Calculated properties

Calculations on an argon interstitial defect in AuAl2 (space group Fm-3m) (another low site, Ar takes a site of Al and pushes that atom out, Ar next to 4 Au and 7 Al, host Al displaced off the lattice sites, 0.39 Å from the nearest ideal Al site) with r2SCAN yield a vibrational energy ħω of Ar in the fixed host (lowest of three modes) of 15 meV, a vibrational energy ħω of Ar in the fixed host (middle of three modes) of 20 meV and a vibrational energy ħω of Ar in the fixed host (highest of three modes) of 33 meV.